Calculated properties

With r2SCAN+rVV10 on rescaled r2SCAN geometries, we obtain for interstitial oxygen (Oᵢ) in titanium monosilicide (space group #62) (minimum-energy position, for H₂O decomposing to dissolved O and free H₂) (remark: not checked against measurements) a solution energy (without zero-point energy) of 1.08 eV and a solution energy (with zero-point energy from r2SCAN) of 0.87 eV.
Calculations on one HF molecule in Si₄₂C₁₀O₆₄ model of amorphous silicon oxycarbide containing 9 at.% carbon and no hydrogen (min.-energy site, 1 cell, d(center–nearest atom) = 2.62 Å in pristine glass, min. contact d(H···O) = 1.69 Å) with rev-vdW-DF2 on r2SCAN+rVV10 geometries (remark: not checked against measurements; the glass is a bond-switching model; for the intact gas, which may also react with the glass) yield a solution energy (from the free gas, negative if bound) of -0.52 eV.
With rev-vdW-DF2 on r2SCAN+rVV10 geometries, we obtain for one triplet O2 molecule in Si₂₈B₆P₄O₇₅ model of BPSG with three B and two P for every 14 Si (energetically preferred site in one glass model, centered 2.84 Å from the nearest atom of the unperturbed network, closest approach O–O at 2.87 Å) (remark: not checked against measurements; the glass is a bond-switching model; the search can miss sites where the gas takes an electron or reacts) a solution energy (from the free gas, negative if bound) of -0.20 eV.
Calculations on one Ar atom in vitreous SiO₂ (min.-energy site, 1 cell, d(center–nearest atom) = 3.28 Å in pristine glass, min. contact d(Ar···O) = 3.30 Å) with r2SCAN on r2SCAN+rVV10 geometries (remark: not checked against measurements; a learned potential made the glass) yield a solution energy (from the free gas, negative if bound) of -0.09 eV.
Calculations on Cu on N's site in WN (space group Pm-3m) with r2SCAN (remark: not checked against measurements) yield a solution energy (against bulk Cu and N2) of 3.40 eV.
With RPBE on rescaled r2SCAN geometries, we obtain for interstitial hydrogen (Hᵢ) in ruthenium dioxide (space group #136) (lowest-energy site, H coordinated by 1 O, relative to gas-phase H₂) (remark: not checked against measurements; run without spin, though r2SCAN would give the crystal moments) a solution energy (without zero-point energy) of -0.04 eV and a solution energy (with zero-point energy from r2SCAN) of 0.15 eV.
Calculations on Sn interstitial in a-TaC (relaxed from the largest voids, site-averaged) with RPBE on r2SCAN geometries (remark: not checked against measurements; a learned potential made the glass; the glass settled further at some sites) yield a solution energy (against bulk Sn) of 1.50 eV.
Calculations on interstitial hydrogen (Hᵢ) in purple plague (space group #225) (energetically most favorable site, gaseous H₂ as the H reservoir) with r2SCAN+rVV10 on rescaled r2SCAN geometries (remark: not checked against measurements) yield a solution energy (without zero-point energy) of 1.00 eV and a solution energy (with zero-point energy from r2SCAN) of 1.05 eV.